{"formula": "Al2BiSe4", "sg": "P4/nnc, No. 126", "xc": "SevenNet-l3i5 (machine-learned potential)", "volume [Å³ per atom]": 28.7}
{"formula": "FePtNi6", "sg": "P4/mmm, No. 123", "case": "shear strain of +3.38% between the [100] and [001] directions", "xc": "PBEsol", "density of states N(E) averaged over approximately E_F ± 0.2 eV [states/eV per atom]": 1.226, "DOS spin polarization near E_F [%]": -61.65, "maximum atom-resolved spin moment [μ_B]": 2.794, "energy difference ΔE with respect to the unstrained lattice [meV/atom]": 5.525, "shear stress τ [GPa]": 4.733}
{"formula": "TaTiO4", "sg": "Cmmm, No. 65", "case": "lattice parameters set to TaNbO4 values", "xc": "revPBE", "net spin moment [μ_B/atom]": 0.11}
{"formula": "Pt3PdGeSi3", "sg": "Pm, No. 6", "xc": "PBE", "remark": "doubtful: it includes the strain energy of another functional's geometry", "formation enthalpy [eV/atom]": -0.58}